CdHgSe2 in #156, -3% biaxial strain parallel to (11-20) / DFT-PBEsol / (11-20) out-of-plane strain: 3.676 %
SnZnSSe, 2D form / DFT-PBEsol (remark: doubtful) / electron affinity (EA): 4.73 eV
Sn2GeSiO8 in #35 / GW (G0W0@PBE) / computed energy gap: 2.71 eV
Na2SnPbI6 in P4/m / PET-OMAD-S (machine-learned potential) / V/N: 42.7 Å³/atom
FePtNi2 in #166, ε_[0001] = -0.5%, uniaxial / DFT-PBEsol / density of electronic states g(E) within roughly 0.2 eV on either side of the Fermi level: 1.052 states/eV per atom / ⟨vF⟩: 3.225 10⁵ m/s / spin polarization around the Fermi energy: -63.33 % / maximum site-projected spin moment: 2.665 Bohr magnetons / E_strained − E_unstrained: 0.319 meV per atom / longitudinal stress in uniaxial tension (+) or compression (−): -1.563 GPa
ZrSn3S8, 2D form, strained -2.4% along both in-plane axes / DFT-HSE06 / ionisation energy: 7.12 eV
CuAu-ordered GaAlN2, ε_[001] = -3%, uniaxial / HSE06@PBE / computed energy gap: 4.07 eV
Ca2SiCO6 in #155, +1.2% biaxial strain parallel to (0001) / DFT-PBE / E_strained − E_unstrained: 1.590 meV per atom / average in-plane stress (tensile positive): 1.731 GPa